Formula	Space group	System	Theory	Remark	Energy of substitution [eV]
La3ScO	R-3m, No. 166	sulfur incorporated on the oxygen sublattice, substituted fraction x = 1/7	HSE06 hybrid DFT	-	2.02
Ni5GaSe8	I-4m2	N substituting for Se (next to 1 Ga and 3 Ni), 1 in 16	SCAN+rVV10	doubtful: it includes the strain energy of another functional's geometry	1.79
HfPd6Ag	P4/mmm, No. 123	magnesium incorporated on the silver sublattice, substituted fraction x = 1/4	r2SCAN meta-GGA	-	-1.67
Sr3GeN3	R-3, No. 148	tin incorporated on the germanium sublattice, substituted fraction x = 1/6	HSE06 hybrid DFT	-	0.90
Hf4ZrS10	P-3m1	Ta substituting for Hf (site 2 of 2), 1 in 12	r²SCAN+D3(BJ)	-	2.43
C15 PuRh2	-	nickel incorporated on the rhodium sublattice, substituted fraction x = 1/16	DFT (PBEsol)	-	0.16
ScTa2Fe9	C2/m, No. 12	niobium incorporated on the tantalum sublattice, substituted fraction x = 1/6	HSE06 hybrid DFT	doubtful	0.09
Ba2Zn4AlSn3	C222, No. 21	nickel incorporated on the zinc sublattice (site 2 of 3), substituted fraction x = 1/12	SevenNet-0 (machine-learned potential)	-	0.02